Computed values

Calculations on Co2PtSe6 (C2/m) with r2SCAN+rVV10 yield an average volume per atom of 19.8 Å^3/atom. Calculations on Ta4RhIr3 (Pmmm) with r2SCAN yield an average volume per atom of 15.8 Å^3/atom. With r2SCAN, we obtain for La6CoPd2Pt (P21/c) an average volume per atom of 29.4 Å^3/atom. Calculations on RbCmTe4 (P4/nbm) with r2SCAN+rVV10 yield an average volume per atom of 35.7 Å^3/atom. Calculations on Ba12RhPt5 (C2/m) with r2SCAN+rVV10 yield an average volume per atom of 43.8 Å^3/atom. With r2SCAN+rVV10, we obtain for Y2SbAs (R-3m) an average volume per atom of 26.9 Å^3/atom. With r2SCAN+rVV10, we obtain for CuPdTe4 (P2/m) an average volume per atom of 26.3 Å^3/atom. With r2SCAN, we obtain for Y3AgIn5 (P-62m) an average volume per atom of 24.7 Å^3/atom.